Simulation summary

Crystal	Space group	System	Functional	Remark	Formation energy E_f [eV]
Y3RuGa3Ge2	P31m	neutral Y vacancy, 27-atom cell, from the pure elements	mBEEF	doubtful: it includes the strain energy of another functional's geometry	3.62
Ta2Nb6AsP7	Amm2	neutral P interstitial, 32-atom cell, from the pure elements	PET-MAD-S 1.6 (machine-learned potential)	-	2.95
AgCu2Al5	Cm	neutral Cu vacancy (next to 2 Ag, 5 Al and 5 Cu), 24-atom cell, from the pure elements	AM05	doubtful: it includes the strain energy of another functional's geometry	0.97
BaSr2CaSe4	P2/m	neutral Ca-on-Sr antisite defect (site 1 of 2), 32-atom cell, from the pure elements	r2SCAN	-	0.37
Ta2NbWRu2	Cmmm	neutral Nb-on-Ru antisite defect, 24-atom cell, from the pure elements	PBEsol	-	-0.01
TaNb4VC3	P3m1	neutral Ta interstitial, 36-atom cell, from the pure elements	r2SCAN	doubtful: a label or description may not fit the structure that was computed	7.63
LaPdZnGe2	I-4m2	neutral La-on-Pd antisite, 25-atom cell, from the pure elements	optPBE-vdW	doubtful: it includes the strain energy of another functional's geometry	3.35
BaSrPdAl	R3m	neutral Ba-on-Sr antisite, 28-atom cell, from the pure elements	HSE06	doubtful: it includes the strain energy of another functional's geometry	0.05